Calculated properties

## CoAlVO4 [Imma]
r²SCAN results
crystal density: 4.76 g/cm^3
crystal binding energy relative to isolated atoms: 5.95 eV per atom